Simulation summary

[r2SCAN+D3(BJ)] MgSiAsP (I2₁2₁2₁) (remark: doubtful: it includes the strain energy of another functional's geometry): formation energy = -0.46 eV atom⁻¹
[vdW-DF3-opt2] Pd5AlGe (P4/mmm), on the lattice of Pd5SnGe: D(E) averaged from about 0.2 eV below to about 0.2 eV above EF = 0.353 states/eV per atom
[r²SCAN] CaO2 (Immm), -2.25% biaxial strain in the (100) plane: a = 4.089 Å, b lattice parameter = 4.091 Å, lattice constant c = 4.478 Å, mass density = 3.195 g cm⁻³, average nearest-neighbor distance ⟨dNN⟩ = 1.790 Å, smallest first-neighbour distance of oxygen = 1.504 Å [lab value: unstrained CaO2 (I4/mmm): density = 3.23 g/cm³]
[GGA-PBEsol] ordered Mg₀.₅Zn₀.₅Pt (P4/mmm): B0 = 168 GPa